Simulation summary

Within PBEsol on HSE06 geometries, an N dangling bond (backed by two Si) with added F (charge 0; 5.0 Å into the amorphous Si4O5N2 from the interface; nearest its centre are N at 0.7 Å, F at 0.7 Å and Si at 2.1 Å) in a stack of Si4O5N2 on Si(001) (remark: atoms' shifts narrowly missed their lab check; one small model of the interface) is found to have an initial-state O 1s binding energy shift due to the defect, for a single atom 3.6 Å from the defect centre of -0.10 eV, an initial-state O 1s binding energy shift due to the defect, for a single atom 3.7 Å from the defect centre of 0.00 eV, an initial-state O 1s binding energy shift due to the defect, for a single atom 4.0 Å from the defect centre of -0.01 eV, an initial-state Si 2p binding energy shift due to the defect, for a single atom 4.0 Å from the defect centre of 0.01 eV and an initial-state O 1s binding energy shift due to the defect, for a single atom 4.1 Å from the defect centre of 0.10 eV.
An O vacancy (4.4 Å into the monoclinic HfO2(010) from the electrode's outer plane; nearest its centre are O at 2.0 Å, Hf at 2.3 Å and Hf at 2.4 Å) in a stack of monoclinic HfO2(010) between tungsten(110) electrodes was studied in PBEsol on r2SCAN geometries (remark: atoms' shifts narrowly missed their lab check; one small model of the interface; a lower structure may be missing), where its initial-state O 1s BE shift due to the defect for the atom with the lower of 2 distinct values 2.8 Å from its center equals 0.17 eV, its initial-state O 1s BE shift due to the defect for the atom with the higher of 2 distinct values 2.8 Å from its center equals 0.28 eV, its initial-state O 1s BE shift due to the defect for the atom with the lower of 2 distinct values 3.0 Å from its center equals 0.05 eV, its initial-state O 1s BE shift due to the defect for the atom with the higher of 2 distinct values 3.0 Å from its center equals 0.16 eV, its initial-state O 1s BE shift due to the defect for the atom with the lower of 2 distinct values 3.3 Å from its center equals 0.01 eV and its initial-state O 1s BE shift due to the defect for the atom with the higher of 2 distinct values 3.3 Å from its center equals 0.11 eV.